{"compound": "Ca2 Rh2 Sb1(100)", "space_group": "C2/c", "system": "film thickness 14.4 Å", "method": "HSE", "remark": "doubtful: it includes the strain energy of another functional's geometry", "surface energy per unit area [J m⁻²]": 1.10}
{"compound": "Ca1 Cu2 Ge2 Sc1(11-20)", "space_group": "P-3m1", "system": "film thickness 4.2 Å", "method": "r²SCAN+SOC", "remark": "doubtful: it includes the strain energy of another functional's geometry", "surface energy per unit area [J m⁻²]": 1.33}
{"compound": "MgYAu2", "space_group": "P63/mmc", "system": "(10-10) surface, 4.0 Å film", "method": "r²SCAN+SOC", "remark": "doubtful: it includes the strain energy of another functional's geometry", "surface energy per unit area [J m⁻²]": 1.46}
{"compound": "Nb2 S1(100)", "space_group": "C2/m", "system": "film thickness 6.8 Å", "method": "GGA-PBEsol", "surface energy per unit area [J m⁻²]": 1.19}
{"compound": "Cu2 Ga2 Y1 Zr1(11-20)", "space_group": "P-6m2", "system": "film thickness 6.4 Å", "method": "vdW-DF2", "remark": "doubtful: it includes the strain energy of another functional's geometry", "surface energy per unit area [J m⁻²]": 1.23}
{"compound": "Nb2 Ta3 W5(110)", "space_group": "P2/m", "system": "film thickness 7.1 Å", "method": "optPBE-vdW", "remark": "doubtful: it includes the strain energy of another functional's geometry", "surface energy per unit area [J m⁻²]": 3.25}
{"compound": "Rh2 Y1 Zn4(100)", "space_group": "P42/mnm", "system": "film thickness 3.7 Å", "method": "r²SCAN", "surface energy per unit area [J m⁻²]": 1.48}
{"compound": "Mo3 W5(110)", "space_group": "P4/mmm", "system": "film thickness 6.7 Å", "method": "r²SCAN", "surface energy per unit area [J m⁻²]": 3.44}
{"compound": "B1 La2 Pd6(0001)", "space_group": "R-3m", "system": "film thickness 20.5 Å", "method": "HSE", "remark": "doubtful: it includes the strain energy of another functional's geometry", "surface energy per unit area [J m⁻²]": 0.90}
{"compound": "F1 H1 Sr1(100)", "space_group": "P4/nmm", "system": "film thickness 14.3 Å", "method": "MS0", "surface energy per unit area [J m⁻²]": 0.55}
{"compound": "Ca1 Sr1 Te4(100)", "space_group": "P4/nbm", "system": "film thickness 3.4 Å", "method": "LDA", "remark": "doubtful: it includes the strain energy of another functional's geometry", "surface energy per unit area [J m⁻²]": 0.66}
{"compound": "In2 Te1(110)", "space_group": "C2/m", "system": "film thickness 8.2 Å", "method": "LDA", "remark": "doubtful: it includes the strain energy of another functional's geometry", "surface energy per unit area [J m⁻²]": 0.32}